Calculated properties

Calculations on Sb adatom on free-standing 1L 1H-MoSe2 with one top-face Se atom exchanged for O with HSE06+rVV10 on r²SCAN+rVV10 geometries (remark: not checked against measurements; assumes that the spin changes freely) yield an energy barrier for penetration through the sheet from above, measured from the landing site of 3.99 eV and a bottom-to-top penetration barrier (Eb) from the as-landed adsorbed state of 3.82 eV.

Calculations on Ti adatom on free-standing 1L 1H-MoTe2 with one top-face Te atom exchanged for O with rev-vdW-DF2 on r²SCAN+rVV10 geometries (remark: not checked against measurements; a trap on the path costs more to leave; assumes that the spin changes freely) yield an energy barrier for penetration through the sheet from above, measured from the landing site of 2.19 eV and a bottom-to-top penetration barrier (Eb) from the as-landed adsorbed state of 1.79 eV.

Calculations on Nb adatom on freestanding h-BN monolayer with a one-ring, six-atom pore, 6 rim atoms each bonded to one H with HSE06+rVV10 on r²SCAN+rVV10 geometries (remark: not checked against measurements) yield a penetration barrier through the sheet from the landing site of 0.38 eV and a penetration barrier through the sheet from the most stable site of 0.60 eV.

With r²SCAN+rVV10, we obtain for one Rh atom on free-standing monolayer 1T-PtSe2 with one Pt vacancy (remark: not checked against measurements; may not be converged; a trap on the path costs more to leave; from below, a trap on the path costs more to leave; leaving the opening costs more) an energy barrier for penetration through the sheet from above, measured from the landing site of 0.03 eV and a bottom-to-top penetration barrier (Eb) from the as-landed adsorbed state of 3.16 eV.

Calculations on one Ti atom on free-standing graphene with a single C vacancy, at 4% biaxial tension with rev-vdW-DF2 on r²SCAN+rVV10 geometries (remark: not checked against measurements; the saddle is unconfirmed; leaving the opening costs more) yield a penetration barrier through the sheet from the landing site of 2.92 eV.

With r²SCAN+rVV10 on rev-vdW-DF2 geometries, we obtain for single Y atom on freestanding 1H-TaS2 monolayer with one S vacancy in the top S layer (remark: not checked against measurements; noisy, as this method makes the sheet falsely magnetic) an energy barrier for penetration through the sheet from above, measured from the landing site of 3.41 eV and a bottom-to-top penetration barrier (Eb) from the as-landed adsorbed state of 3.40 eV.

With RPBE on r²SCAN+rVV10 geometries, we obtain for one Ti atom on free-standing monolayer h-BN with a single B vacancy, at 6% biaxial tension (remark: not checked against measurements) a penetration barrier through the sheet from the landing site of 0.32 eV.

Calculations on one rhodium atom on an unsupported GaSe monolayer with one selenium vacancy on the upper side with RPBE on r²SCAN+rVV10 geometries (remark: not checked against measurements; from below, a trap on the path costs more to leave; leaving the opening costs more) yield an energy barrier for penetration through the sheet from above, measured from the landing site of 1.99 eV and a bottom-to-top penetration barrier (Eb) from the as-landed adsorbed state of 0.19 eV.

Calculations on Pt adatom on porous free-standing graphene lacking one six-atom ring, with 6 in-plane O atoms taking the place of the rim atoms with rev-vdW-DF2 on r²SCAN+rVV10 geometries (remark: not checked against measurements) yield a penetration barrier through the sheet from the landing site of 2.08 eV.

Calculations on Rh adatom on free-standing 1H-WS2 monolayer with a WS_3 vacancy cut from the upper face, one W removed with three of its S neighbours with HSE06+rVV10 on r²SCAN+rVV10 geometries (remark: not checked against measurements; leaving the opening costs more) yield an energy barrier for penetration through the sheet from above, measured from the landing site of 0.76 eV and a bottom-to-top penetration barrier (Eb) from the as-landed adsorbed state of 0.76 eV.

Calculations on one Sn atom on free-standing monolayer 1H-WS2 with two neighbouring S vacancies in the upper face with r²SCAN+rVV10 (remark: not checked against measurements; assumes that the spin changes freely) yield an energy barrier for penetration through the sheet from above, measured from the landing site of 5.75 eV and a bottom-to-top penetration barrier (Eb) from the as-landed adsorbed state of 3.99 eV.

Calculations on single Sr atom on freestanding pristine monolayer 1T-HfSe2 with r²SCAN+rVV10 (remark: not checked against measurements; may not be converged) yield a penetration barrier through the sheet from the landing site of 5.37 eV.